DFT results

Crystal & System & Method & Remark & Result \\
\hline
interstitial Ga near the interface of amorphous Al2O3 on amorphous InGaZn4O7 & 0.2 Å into the amorphous Al2O3 from interface 1, bonded to 4 O at charge +3, bonded to 3 O + 2 Zn at charge +1 & HISS & one site in one model; one charge is only metastable; includes a wider rearrangement of the stack; the defect moves or rebonds away from this site; not converged with the cell's size; its depth differs with its charge; the same calculation in HSE06 missed its lab check & transition level above valence band of amorphous InGaZn4O7 (+3/+2) 3.67 eV \\
oxygen interstitial near the heterointerface of an amorphous HfO2 film on amorphous InGaZn4O7 & depth 1.6 Å in amorphous HfO2 measured from interface 2, 1 O bonds in the +2 charge state, 1 Hf + 1 In + 2 Zn bonds in the -2 charge state & TASK & one site in one model; a metastable level in HSE06; its depth differs with its charge; the same calculation in HSE06 missed its lab check & transition level above valence band of amorphous InGaZn4O7 (+1/0) 1.15 eV \\